Crystal & Space group & System & Theory & Remark & Result \\
\hline
scandium trialuminide & Pm-3m, #221 & native Al interstitial, interstitial void site, not a split interstitial, lowest-energy configuration found & PBEsol + dilute-defect thermodynamics & not checked against measurements & effective (Arrhenius) formation energy at 300 °C (stoichiometric crystal) 3.21 eV; effective (Arrhenius) formation energy at 300 °C (0.2 at.% excess Al) 2.78 eV; effective (Arrhenius) formation energy at 300 °C (0.2 at.% excess Sc) 3.62 eV \\
OsAl & Pm-3m & interstitial Al, Al-Al dumbbell on Al's site, oriented about ⟨110⟩ & PBEsol + dilute-defect thermodynamics & not checked against measurements; uses lower magnetic states in which it wasn't relaxed & effective (Arrhenius) formation energy at 300 °C (stoichiometric crystal) 5.88 eV; effective (Arrhenius) formation energy at 300 °C (0.2 at.% excess Al) 5.33 eV; effective (Arrhenius) formation energy at 300 °C (0.2 at.% excess Os) 6.44 eV \\
HfAl & Cmcm, #63 & Hf_Al antisite paired with an Al interstitial, minimum-energy arrangement from the configurations searched & r2SCAN + dilute-defect thermodynamics & not checked against measurements & effective (Arrhenius) formation energy at 300 °C (stoichiometric crystal) 4.06 eV; effective (Arrhenius) formation energy at 300 °C (0.2 at.% excess Al) 4.73 eV; effective (Arrhenius) formation energy at 300 °C (0.2 at.% excess Hf) 3.39 eV \\
Al2Ca & Fd-3m, #227 & native Al interstitial, interstitial void site, not a split interstitial, lowest-energy configuration found & RPBE + dilute-defect thermodynamics & not checked against measurements & effective (Arrhenius) formation energy at 300 °C (stoichiometric crystal) 2.77 eV; effective (Arrhenius) formation energy at 300 °C (0.2 at.% excess Al) 2.37 eV; effective (Arrhenius) formation energy at 300 °C (0.2 at.% excess Ca) 3.33 eV \\
Zr4Al3 & P6/mmm, #191 & Al antisite on the Zr site, 2-fold site with point symmetry -6m2 & PBEsol + dilute-defect thermodynamics & not checked against measurements & effective (Arrhenius) formation energy at 300 °C (stoichiometric crystal) 1.41 eV; effective (Arrhenius) formation energy at 300 °C (0.2 at.% excess Al) -0.01 eV; effective (Arrhenius) formation energy at 300 °C (0.2 at.% excess Zr) 2.82 eV \\
Al5W & P6322, #182 & Al vacancy defect, Wyckoff multiplicity 2, site symmetry 3.2, lowest such configuration found & RPBE + dilute-defect thermodynamics & the same calculation in r2SCAN missed its lab check on diffusion in compounds & effective (Arrhenius) formation energy at 300 °C (stoichiometric crystal) 1.49 eV; effective (Arrhenius) formation energy at 300 °C (0.2 at.% excess Al) 1.70 eV; effective (Arrhenius) formation energy at 300 °C (0.2 at.% excess W) 1.21 eV \\
Ni2Al3 & P-3m1, #164 & Ni vacancy defect & RPBE + dilute-defect thermodynamics & the same calculation in r2SCAN missed its lab check on diffusion in compounds & effective (Arrhenius) formation energy at 300 °C (stoichiometric crystal) 0.69 eV; effective (Arrhenius) formation energy at 300 °C (0.2 at.% excess Al) 0.39 eV; effective (Arrhenius) formation energy at 300 °C (0.2 at.% excess Ni) 1.22 eV \\
Al2Sc & Fd-3m, #227 & native Al interstitial, Al-Al split interstitial at an Al site, axis close to ⟨01-1⟩ & r2SCAN + dilute-defect thermodynamics & not checked against measurements & effective (Arrhenius) formation energy at 300 °C (stoichiometric crystal) 4.10 eV; effective (Arrhenius) formation energy at 300 °C (0.2 at.% excess Al) 3.57 eV; effective (Arrhenius) formation energy at 300 °C (0.2 at.% excess Sc) 4.63 eV \\
Mo3Si & Pm-3n & Mo on Si's site & PBEsol + dilute-defect thermodynamics & not checked against measurements & effective (Arrhenius) formation energy at 300 °C (stoichiometric crystal) 1.83 eV; effective (Arrhenius) formation energy at 300 °C (0.2 at.% excess Mo) 0.00 eV; effective (Arrhenius) formation energy at 300 °C (0.2 at.% excess Si) 3.65 eV \\
Pt2Al3 & P-3m1 & Al vacancy, site of multiplicity 1 and symmetry -3m. & RPBE + dilute-defect thermodynamics & the same calculation in r2SCAN missed its lab check on diffusion in compounds & effective (Arrhenius) formation energy at 300 °C (stoichiometric crystal) 1.46 eV; effective (Arrhenius) formation energy at 300 °C (0.2 at.% excess Al) 2.11 eV; effective (Arrhenius) formation energy at 300 °C (0.2 at.% excess Pt) 0.55 eV \\
rhodium silicide & P213, #198 & Rh vacancy defect & r2SCAN + dilute-defect thermodynamics & this method missed its lab check on diffusion in compounds & effective (Arrhenius) formation energy at 300 °C (stoichiometric crystal) 1.14 eV; effective (Arrhenius) formation energy at 300 °C (0.2 at.% excess Rh) 2.22 eV; effective (Arrhenius) formation energy at 300 °C (0.2 at.% excess Si) 0.00 eV \\
PdSi & Pnma & interstitial Pd, in an open site, not as a dumbbell, lowest such form found & PBEsol + dilute-defect thermodynamics & not checked against measurements & effective (Arrhenius) formation energy at 300 °C (stoichiometric crystal) 2.03 eV; effective (Arrhenius) formation energy at 300 °C (0.2 at.% excess Pd) 1.22 eV; effective (Arrhenius) formation energy at 300 °C (0.2 at.% excess Si) 2.86 eV \\